Computed values

When a 5-layer stack of H-MoTe2 in AbA BcB CaC AbA CaC stacking (sites lettered from the bottom, anions in capitals) is calculated with r2SCAN+rVV10 (remark: not checked against measurements), the atom-averaged electrostatic potential of layer 5 minus that of layer 4 (counting from the bottom) is 41.9 mV and the transferred electron density Δn from layer 4 (lower) to layer 5 (upper) is -1.44 ×10¹² cm⁻².